Simulation summary

Cu₂CoSiSe₄ [Pmn2₁, #31] was studied in MACE-MPA-0 (machine-learned potential) (remark: not the ground state), where its VRH shear modulus G equals 22.16 GPa, its polycrystalline Young's modulus (Hill) equals 59.42 GPa, its polycrystalline Poisson's ratio ν (Hill average) equals 0.341, its polycrystalline longitudinal sound velocity equals 4.199 km/s, its speed of sound (shear waves, polycrystal) equals 2.065 km/s and its ΘD (elastic) equals 249.6 K.
Within MVS, Ba₃Sc₂HfO₉ [P-3m1, #164] (+0.5% biaxial strain in the (0001) plane) is found to have a DOS within ~0.4 eV of EF of 0.800 states/eV per atom.